Calculated properties

DFT-r2SCAN gives Sr2SiGeH12 (R-3m) (remark: doubtful: the cell and its end members may not have kept one structure) a ΔH_mix relative to SrGeH6 (R-3m) and SrSiH6 (R-3m) of 0.961 meV atom⁻¹.